* clean amorphous InGaZnO<sub>4</sub>, surface Ga atom (bonded to 3 O, and to N of the adsorbate; 1.9 Å below the adsorbate-free surface's top heavy atom) beside reacted Ti(NMe2)4 (split into C6H18N3Ti (on O and Zn) and C2H6N (on Ga)), 0.86 nm⁻² coverage: HSE06 ΔSCF on r²SCAN+rVV10 geometries (remark: its lab check passed, but had no case like this; one small patch, and a learned potential made the glass; its calibration, in a metal, may not carry over; other products may be lower) Ga 2p3/2 binding energy (referenced to the vacuum level of the adsorbate-free surface, calibrated to one measured line) 1122.87 eV
* GaN(10-10), with one OH on each top Ga and one H on each top N, surface Ga atom (bonded to O and 3 N; 1.7 Å below the surface's top heavy atom; one of 6 alike): r²SCAN ΔSCF on r²SCAN+rVV10 geometries (remark: its lab check passed, but had no case like this; its calibration, in a metal, may not carry over) Ga 2p3/2 XPS binding energy on the vacuum scale with single-line experimental calibration 1122.24 eV
* bare GaAs(110), surface Ga atom (bonded to 3 As, and to Cl of the adsorbate; 0.2 Å below the adsorbate-free surface's top heavy atom) beside reacted SiH2Cl2 (split into ClH2Si (on As) and Cl (on Ga)), coverage 0.74 per nm²: HSE06 ΔSCF on r²SCAN+rVV10 geometries (remark: its lab check passed, but had no case like this; its calibration, in a metal, may not carry over; other products may be lower) Ga 2p3/2 binding energy (referenced to the vacuum level of the adsorbate-free surface, calibrated to one measured line) 1122.01 eV
* hydroxylated β-Ga2O3(010), with 5.8 terminal OH and 5.8 bridging OH per nm², surface Ga atom (bonded to 6 O; 3.2 Å below the surface's top heavy atom; one of 4 alike): r²SCAN ΔSCF on r²SCAN+rVV10 geometries (remark: its lab check passed, but had no case like this; its calibration, in a metal, may not carry over) Ga 2p3/2 XPS binding energy on the vacuum scale with single-line experimental calibration 1122.49 eV
* hydroxylated (0001) slab of wurtzite ZnO (bridging OH: 5.6 nm⁻²), Ga atom (in C2H6GaO; bonded to O and C, and to 2 O of the surface) of the adsorbed product of the step O-GaEt2* + H2O → O-GaEt(OH)* + C2H6 (earlier: GaEt3 binds at O-H and loses Et as C2H6), 0.92 nm⁻² coverage: HSE06 ΔSCF on r²SCAN+rVV10 geometries (remark: its lab check passed, but had no case like this; the slab has an unscreened polarization field; the slab's own field lowers the top's lines by roughly 0.2 eV against the substrate's; its calibration, in a metal, may not carry over; the product may have lower forms) Ga 2p3/2 binding energy (referenced to the vacuum level of the adsorbate-free surface, calibrated to one measured line) 1120.22 eV
* (2×2)-O_fcc/Ir(111) at θ_O = 0.25, Ga atom (in C2H5Ga; bonded to C, and to O and 2 Ir of the surface) of reacted GaEt3 (split into C2H5Ga (on Ir and O), C2H5 (on O) and C2H5 (on Ir)), 0.98 nm⁻² coverage: RPBE ΔSCF on r²SCAN+rVV10 geometries (remark: its lab check passed, but had no case like this; its calibration, in a metal, may not carry over; other products may be lower) BE(Ga 2p3/2) relative to the Fermi edge with single-line experimental calibration 1116.09 eV
* hydroxylated α-Al<sub>2</sub>O<sub>3</sub>(0001) (15.3 bridging OH/nm²), Ga atom (bonded to 3 C, and to O of the surface) of intact adsorbed GaEt3, 0.73 nm⁻² coverage: r²SCAN ΔSCF on r²SCAN+rVV10 geometries (remark: its lab check passed, but had no case like this; its calibration, in a metal, may not carry over) Ga 2p3/2 binding energy (referenced to the vacuum level of the adsorbate-free surface, calibrated to one measured line) 1120.68 eV
* bare W(110), Ga atom (in CH3Ga; bonded to C, and to 4 W of the surface) of reacted GaMe3 (split into CH3Ga (on W) and 2 × CH3 (on W)), coverage 0.88 per nm²: RPBE ΔSCF on r²SCAN+rVV10 geometries (remark: its lab check passed, but had no case like this; its calibration, in a metal, may not carry over; other products may be lower) BE(Ga 2p3/2) relative to the Fermi edge with single-line experimental calibration 1115.81 eV
* amorphous SiO2 with 4.1 OH per nm², Ga atom (bonded to 3 Cl, and to O of the surface) of intact adsorbed GaCl3, coverage 0.69 per nm²: r²SCAN ΔSCF on r²SCAN+rVV10 geometries (remark: its lab check passed, but had no case like this; one small patch, and a learned potential made the glass; the surface is metastable, as it has a lower form; its calibration, in a metal, may not carry over) Ga 2p3/2 binding energy (referenced to the vacuum level of the adsorbate-free surface, calibrated to one measured line) 1124.38 eV
* 0.5 ML O(3-fold hollow)/Mo(110)-(2×1), Ga atom (bonded to 3 C, and to O of the surface) of intact adsorbed GaMe3, 0.89 nm⁻² coverage: PBEsol ΔSCF on r²SCAN+rVV10 geometries (remark: its lab check passed, but had no case like this; its calibration, in a metal, may not carry over; at best metastable, as a reacted form is lower) BE(Ga 2p3/2) relative to the Fermi edge with single-line experimental calibration 1116.46 eV
* uncovered (111) face of copper, Ga atom (bonded to C, and to 3 Cu of the surface) of intact adsorbed GaMe, 1.14 nm⁻² coverage: PBEsol ΔSCF on r²SCAN+rVV10 geometries (remark: its lab check passed, but had no case like this; its calibration, in a metal, may not carry over) BE(Ga 2p3/2) relative to the Fermi edge with single-line experimental calibration 1116.56 eV
* a-Si<sub>3</sub>N<sub>4</sub> with 4.3 NH<sub>2</sub>/nm² and 4.3 NH/nm², Ga atom (bonded to 3 C, and to N of the surface) of intact adsorbed GaEt3, 0.86 nm⁻² coverage: PBEsol ΔSCF on r²SCAN+rVV10 geometries (remark: its lab check passed, but had no case like this; one small patch, and a learned potential made the glass; the surface is metastable, as it has a lower form; its calibration, in a metal, may not carry over) Ga 2p3/2 binding energy (referenced to the vacuum level of the adsorbate-free surface, calibrated to one measured line) 1119.93 eV
* Si(100)-(2×1), with one H on each dimer atom, Ga atom (in Cl3Ga; bonded to 3 Cl, and to Si of the surface) of reacted GaCl3 (inserted into a surface Si-Si bond), coverage 0.85 per nm²: HSE06 ΔSCF on r²SCAN+rVV10 geometries (remark: its lab check passed, but had no case like this; its calibration, in a metal, may not carry over; other products may be lower) Ga 2p3/2 binding energy (referenced to the vacuum level of the adsorbate-free surface, calibrated to one measured line) 1122.52 eV